DFT results

Formula; Symmetry; Case; Functional; Result
trigonal Hf₄PtSe₆Te₄; P3m1; -; DFT-r2SCAN; D(E) averaged from about 0.4 eV below to about 0.4 eV above EF 0.154 states/eV per atom
rhombohedral TaSeS; R3m; R3m configuration, 30% heteroatomic pairs; rev-vdW-DF2; "D(E) averaged from about 0.4 eV below to about 0.4 eV above EF 0.652 states/eV per atom; total energy minus that of the R3m configuration in which 15% of pairs are unlike -1.511 meV/atom"